Relaxed structures from a DFT study of the aqueous oxidation of the Ge-Ge bond of GeH3-GeH3 (a cluster model of germanium) by H2O2 with F⁻; 3 further explicit waters, its parts already together, one-step oxidation

They can include metastable forms and fragments. Learned potentials proposed many of the starting structures.

The reactants' complex (1 F, 2 Ge, 14 H and 5 O atoms, charge -1, singlet), relaxed in B3LYP-D4 in a continuum of water:
22
pbc="F F F"
Ge 1.919 -0.956 0.207
Ge 0.508 -2.857 0.766
O -0.091 2.61 -1.68
O -0.415 3.617 -0.695
F -1.845 0.83 -1.236
O 0.433 2.409 1.571
O -1.529 0.561 1.309
O -1.281 -1.344 -2.565
H 2.273 -0.148 1.473
H 1.214 -0.02 -0.79
H 3.235 -1.447 -0.433
H -0.714 -2.42 1.602
H -0.012 -3.537 -0.518
H 1.294 -3.902 1.584
H -0.805 1.908 -1.531
H -0.039 3.23 0.144
H -0.236 1.675 1.542
H 1.288 1.967 1.453
H -1.261 -0.355 1.478
H -1.675 0.615 0.319
H -1.484 -0.525 -2.038
H -0.779 -1.91 -1.961

The products' complex (1 F, 2 Ge, 14 H and 5 O atoms, charge -1, singlet), relaxed in B3LYP-D4 in a continuum of water:
22
pbc="F F F"
Ge -1.773 2.627 -0.403
Ge 0.296 1.22 1.671
O -0.77 1.225 0.189
O -2.125 -1.251 0.05
F -0.236 -2.53 -1.277
O 0.612 -0.109 -1.849
O 1.509 -2.915 0.575
O 2.964 -0.713 -0.44
H -2.524 2.061 -1.615
H -2.712 3.037 0.743
H -0.807 3.763 -0.782
H 0.571 -0.264 1.938
H -0.5 1.892 2.803
H 1.569 2.007 1.323
H -1.715 -0.363 0.124
H -1.448 -1.777 -0.449
H 0.285 -1.037 -1.7
H 0.118 0.419 -1.184
H 0.804 -2.791 -0.129
H 1.096 -2.611 1.397
H 2.577 -1.503 -0.001
H 2.21 -0.389 -0.984
